According to ωB97M-V/SMD//B3LYP-D4, solution-phase oxidation of the Si-Si linkage of SiH$_{3}$-SiH$_{3}$ (a molecular cluster representing silicon) by HO$_{2}$⁻ in water (1 further explicit water, etchant at 1 mol/L, multistep oxidation) (remark: this method missed its lab check; in ωB97M-V/SMD it lies below a neighboring minimum, so is no barrier from that side; with so few waters the separated reactants lie too high, so the etchant seems too reactive) has a free energy of the Si–O bond-forming transition state TS1 relative to the isolated reactants at 25 °C of 25.8 kJ/mol.

At the DLPNO-CCSD(T)/CBS//B3LYP-D4 plus ωB97M-V/SMD solvation level, the etch reaction of SiF$_{3}$-SiH$_{3}$ with NH$_{4}$⁺/F⁻ (silicon cluster model, Si-Si bond breaking, aqueous) (3 further explicit waters, etchant at 1 mol/L, its parts already together, associative path) (remark: this method missed its lab check; no saddle was found, so a constrained structure stands in for it) shows a free energy of the Si–F bond-forming transition state TS1 relative to the isolated reactants at 25 °C of 32.8 kJ/mol.

At the PBE0-D3(BJ)/SMD//B3LYP-D4 level, the aqueous cleavage of the Ga-O bond of Ga(OH)2(H2O)-OZn(OH)(H2O)2 (a cluster model of an oxide of In, Ga, Zn or Sn, such as IGZO or ITO) by HF (3 further explicit waters, etchant at 1 mol/L, a path on which the metal first binds the new group) (remark: this method missed its lab check; includes the metal's uptake of water; the metal may hold too few waters; forms with a further bridge, which can be much lower, were left out) shows a free energy of the Ga–F bond-forming transition state TS1 relative to the isolated reactants at 25 °C of 1.5 kJ/mol, a Gibbs free energy of the intermediate (bond intact, new non-water ligand on the metal) relative to the separated reactants at 25 °C of -15.7 kJ/mol and a G$_{rel}$(TS2) at 25 °C (Ga–O bond rupture, isolated reactants = 0) of 9.5 kJ/mol.

According to ωB97M-V/SMD//B3LYP-D4, Si–Si bond oxidation in SiF$_{3}$-SiH$_{3}$ (Si cluster model) by aqueous ClO⁻ (3 further explicit waters, etchant at 1 mol/L, multistep oxidation) (remark: this method missed its lab check; no saddle was found, so a constrained structure stands in for it) has a Gibbs free energy difference ΔG at 25 °C of transition state 1 (Si-O formation accompanied by H transfer) with respect to the sum of the isolated reactants of 37.9 kJ/mol.

At the PBE0-D3(BJ)/SMD//B3LYP-D4 level, the aqueous cleavage of the Ga-O bond of [Ga(OH)3-OSi(OH)3]⁻ (a cluster model of a silicate of Ga) by H2O2 (keeping its O-O bond) (3 further explicit waters, etchant at 1 mol/L, a path on which the metal first binds the new group) (remark: this method missed its lab check; includes the metal's uptake of water; the metal may hold too few waters; forms with a further bridge, which can be much lower, were left out) shows a Gibbs free energy difference ΔG at 25 °C of transition state 1 (Ga-O formation accompanied by H transfer) with respect to the sum of the isolated reactants of 39.4 kJ/mol.

According to r2SCAN-D4/SMD//B3LYP-D4, Si-Si bond cleavage in Si(SiH$_{3}$)F$_{2}$-SiH$_{3}$ (a cluster model of silicon) by OH⁻ in aqueous solution (2 further explicit waters, etchant at 1 mol/L, associative path) (remark: this method missed its lab check; no saddle was found, so a constrained structure stands in for it; in ωB97M-V/SMD it lies below a neighboring minimum, so is no barrier from that side) has a free energy of the Si–O bond-forming transition state TS1 relative to the isolated reactants at 25 °C of 32.9 kJ/mol.

According to PBE0-D3(BJ)/SMD//B3LYP-D4, OH⁻-mediated Si–N bond breaking in the SiF$_{3}$-N(SiH$_{3}$)$_{2}$ cluster model of silicon nitride in water (1 further explicit water, etchant at 1 mol/L, associative path) (remark: this method missed its lab check; no saddle was found, so a constrained structure stands in for it; with so few waters the separated reactants lie too high, so the etchant seems too reactive) has a Gibbs free energy difference ΔG at 25 °C of transition state 1 (Si-O formation accompanied by H transfer) with respect to the sum of the isolated reactants of 32.3 kJ/mol.

According to PBE0-D3(BJ)/SMD//B3LYP-D4, the aqueous oxidation of the Si-Si bond of Si(SiH3)3-SiH3 (a cluster model of silicon) by H2O2 with NH3 (3 further explicit waters, etchant at 1 mol/L, its parts already together, multistep oxidation) (remark: this method missed its lab check; the vibrations don't confirm a saddle) has a free energy of the Si–O bond-forming transition state TS1 relative to the isolated reactants at 25 °C of 64.0 kJ/mol.

According to ωB97M-V/C-PCM//B3LYP-D4, the aqueous cleavage of the B-O bond of BF$_{2}$-OSi(OH)$_{3}$ (a cluster model of borosilicate glass) by OH⁻ with N(CH$_{3}$)$_{4}$⁺ (3 further explicit waters, etchant at 1 mol/L, its parts already together, associative path) (remark: this method missed its lab check; no saddle was found, so a constrained structure stands in for it; in ωB97M-V/SMD it lies below a neighboring minimum, so is no barrier from that side) has a Gibbs free energy of the first transition state (B-O bond formation and 2 H transfers) relative to the separated reactants at 25 °C of -36.4 kJ/mol.

According to ωB97M-V/C-PCM//B3LYP-D4, the cleavage of the Si-O bond in the HSQ model cluster SiH$_{2}$(OSiH$_{3}$)-OSiH$_{3}$ by aqueous F⁻ (3 further explicit waters, etchant at 1 mol/L, associative path) (remark: this method missed its lab check; no saddle was found, so a constrained structure stands in for it) has a free energy of the Si–F bond-forming transition state TS1 relative to the isolated reactants at 25 °C of 47.3 kJ/mol and a G$_{rel}$(TS2) at 25 °C (Si–O bond rupture, isolated reactants = 0) of 67.5 kJ/mol.

According to r2SCAN-D4/SMD//B3LYP-D4, the aqueous oxidation of the Ge-Ge bond of Ge(OGeH3)2(GeH3)-GeH3 (a cluster model of germanium under its native oxide) by H2O2 (3 further explicit waters, etchant at 1 mol/L, multistep oxidation) (remark: this method missed its lab check; in ωB97M-V/SMD it lies below a neighboring minimum, so is no barrier from that side) has a Gibbs free energy of the first transition state (Ge-O bond formation and 2 H transfers) relative to the separated reactants at 25 °C of 62.4 kJ/mol.

At the ωB97M-V/SMD//B3LYP-D4 level, the aqueous oxidation of the Ge-Si bond of GeH2(SiH3)-SiH3 (a cluster model of SiGe) by H2O2 (2 further explicit waters, etchant at 1 mol/L, multistep oxidation) (remark: this method missed its lab check; in ωB97M-V/SMD it lies below a neighboring minimum, so is no barrier from that side) shows a Gibbs free energy of the first transition state (Si-O bond formation and 2 H transfers) relative to the separated reactants at 25 °C of 120.7 kJ/mol.

At the ωB97M-V/SMD//B3LYP-D4 level, the aqueous oxidation of the Si-Si bond of SiF$_{3}$-SiH$_{3}$ (a silicon cluster model) by H$_{2}$O$_{2}$ with F⁻ (3 further explicit waters, etchant at 1 mol/L, its parts already together, multistep oxidation) (remark: this method missed its lab check; no saddle was found, so a constrained structure stands in for it) shows a free energy of the Si–F bond-forming transition state TS1 relative to the isolated reactants at 25 °C of 26.6 kJ/mol.

According to PBE0-D3(BJ)/SMD//B3LYP-D4, the reaction in which HCl cleaves the Ti–N bond of Ti(OH)$_{3}$-NH$_{2}$, a model fragment of an oxidised titanium nitride surface, in an aqueous medium (3 further explicit waters, etchant at 1 mol/L, its parts already together, a path on which the metal first binds the new group) (remark: this method missed its lab check; includes the metal's uptake of water; the metal may hold too few waters) has a free energy of the Ti–Cl bond-forming transition state TS1 relative to the isolated reactants at 25 °C of -25.2 kJ/mol, a Gibbs free energy of the intermediate (bond intact, new non-water ligand on the metal) relative to the separated reactants at 25 °C of -35.2 kJ/mol and a G$_{rel}$(TS2) at 25 °C (Ti–N bond rupture, isolated reactants = 0) of -1.4 kJ/mol.

At the PBE0-D3(BJ)/SMD//B3LYP-D4 level, the aqueous cleavage of the Si-N bond of SiF3-NHCH3 (a cluster model of SiCN) by water (helped by H3PO4) (3 further explicit waters, etchant at 1 mol/L, associative path) (remark: this method missed its lab check; no saddle was found, so a constrained structure stands in for it; in ωB97M-V/SMD it lies below a neighboring minimum, so is no barrier from that side) shows a free energy of the Si–O bond-forming transition state TS1 relative to the isolated reactants at 25 °C of 24.0 kJ/mol.

At the LC-ωPBE-D3(BJ)/SMD//B3LYP-D4 level, the etch reaction of GeH(GeH$_{3}$)$_{2}$-GeH$_{3}$ with N(CH$_{3}$)$_{4}$⁺/OH⁻ (germanium cluster model, Ge-Ge bond breaking, aqueous) (3 further explicit waters, etchant at 1 mol/L, its parts already together, direct path with no adduct) (remark: this method missed its lab check; no saddle was found, so a constrained structure stands in for it) shows a G(TS1) − G(separated reactants) for Ge-O formation and Ge-Ge cleavage at 25 °C of 103.8 kJ/mol.

According to LC-ωPBE-D3(BJ)/SMD//B3LYP-D4, Si–N scission by H2O (aq, H$_{3}$PO$_{4}$-assisted) at corner SiH-NH of cage Si$_{4}$(NH)$_{6}$ (Si3N4 cluster model, H at other corners) (3 further explicit waters, etchant at 1 mol/L, associative path) (remark: this method missed its lab check; no saddle was found, so a constrained structure stands in for it) has a free energy of the Si–O bond-forming transition state TS1 relative to the isolated reactants at 25 °C of -0.3 kJ/mol.

At the PBE0-D3(BJ)/SMD//B3LYP-D4 level, the aqueous cleavage of the Si-O bond of Si((CH2)3NH2)(OH)2-OSiH3 (a cluster model of a low-k film or a silane's monolayer) by water (helped by H3PO4) (3 further explicit waters, etchant at 1 mol/L, associative path) (remark: this method missed its lab check; in ωB97M-V/SMD it lies below a neighboring minimum, so is no barrier from that side) shows a Gibbs free energy difference ΔG at 25 °C of transition state 1 (Si-O formation accompanied by H transfer) with respect to the sum of the isolated reactants of 31.9 kJ/mol.

According to LC-ωPBE-D3(BJ)/SMD//B3LYP-D4, aqueous-phase scission of the zirconium–oxygen bond in Zr(OH)$_{3}$-OZr(OH)$_{3}$ (a molecular model for ZrO$_{2}$) by H$_{2}$SO$_{4}$ (3 further explicit waters, etchant at 1 mol/L, its parts already together, a path on which the metal first binds the new group) (remark: this method missed its lab check; includes the metal's uptake of water; the metal may hold too few waters; forms with a further bridge, which can be much lower, were left out) has a free energy of the Zr–O bond-forming transition state TS1 relative to the isolated reactants at 25 °C of -103.9 kJ/mol, a Gibbs energy of the 2nd intermediate with respect to the infinitely separated reactants at 25 °C (bond retained, new group other than water coordinated to the metal) of -157.2 kJ/mol and an IM3 free energy (ΔG) measured from the separate reactants at 25 °C with a new group other than water attached to the metal before bond cleavage of -123.6 kJ/mol.

According to PBE0-D3(BJ)/SMD//B3LYP-D4, Ge–H bond scission by NH$_{2}$O⁻(aq) in the SiGe model cluster GeH$_{2}$(SiH$_{3}$)–H (3 further explicit waters, etchant at 1 mol/L, associative path) (remark: this method missed its lab check; in ωB97M-V/SMD it lies below a neighboring minimum, so is no barrier from that side) has a free energy of the Ge–O bond-forming transition state TS1 relative to the isolated reactants at 25 °C of 80.3 kJ/mol.

At the DLPNO-CCSD(T)/CBS//B3LYP-D4 plus ωB97M-V/SMD solvation level, the acidic hydrolysis of Si(OH)$_{3}$-OH at the Si-O bond by H$_{3}$O⁺ in aqueous solution (1 further explicit water, etchant at 1 mol/L, associative path) (remark: this method missed its lab check; in ωB97M-V/SMD it lies below a neighboring minimum, so is no barrier from that side; with so few waters the separated reactants lie too high, so the etchant seems too reactive) shows a Gibbs free energy difference ΔG at 25 °C of transition state 1 (Si-O formation accompanied by H transfer) with respect to the sum of the isolated reactants of 57.2 kJ/mol and a Gibbs free energy ΔG at 25 °C of the second transition state, in which the Si–O bond breaks and H is transferred, referenced to infinitely separated reactants of 58.6 kJ/mol.

According to ωB97M-V/SMD//B3LYP-D4, aqueous-phase HF$_{2}$⁻-induced Zn–O cleavage of Zn(OH)(H$_{2}$O)$_{2}$–OIn(OH)$_{2}$(H$_{2}$O) (a cluster representing an oxide of In, Ga, Zn or Sn, such as IGZO or ITO) (3 further explicit waters, etchant at 1 mol/L, a path on which the metal first binds the new group) (remark: this method missed its lab check; includes the metal's uptake of water; the metal may hold too few waters; forms with a further bridge, which can be much lower, were left out) has a free energy of the Zn–F bond-forming transition state TS1 relative to the isolated reactants at 25 °C of -8.8 kJ/mol, a Gibbs free energy of the intermediate (bond intact, new non-water ligand on the metal) relative to the separated reactants at 25 °C of -38.9 kJ/mol, a G$_{rel}$(TS2) at 25 °C (Zn–O bond rupture, isolated reactants = 0) of -12.8 kJ/mol and a ΔG of the product complex vs. separated reactants (25 °C) of -25.6 kJ/mol.

According to LC-ωPBE-D3(BJ)/SMD//B3LYP-D4, the aqueous cleavage of the Si-H bond of SiH2(GeH3)-H (a cluster model of SiGe) by NH2O⁻ (3 further explicit waters, etchant at 1 mol/L, associative path) (remark: this method missed its lab check; the vibrations don't confirm a saddle) has a free energy of the Si–O bond-forming transition state TS1 relative to the isolated reactants at 25 °C of 33.1 kJ/mol.

At the ωB97M-V/C-PCM//B3LYP-D4 level, the reaction of the F⁻ anion with SiF$_{3}$–OSiH$_{3}$ (model compound for SiO$_{2}$) that cleaves the Si–O linkage in water (4 further explicit waters, etchant at 1 mol/L, associative path) (remark: this method missed its lab check; no saddle was found, so a constrained structure stands in for it) shows a free energy of the Si–F bond-forming transition state TS1 relative to the isolated reactants at 25 °C of 30.0 kJ/mol.